First-principles data

[r2SCAN+U] RbMnF4·H2O in C2/c: mean Rb Bader volume = 25.3 Å³, mean Mn Bader volume = 7.7 Å³, mean O Bader volume = 17.7 Å³, mean H Bader volume = 1.7 Å³, mean F Bader volume = 15.0 Å³
[r²SCAN] EuAmV2O8 in I-4m2: m(Eu) = 6.11 Bohr magnetons, m(Am) = 5.27 Bohr magnetons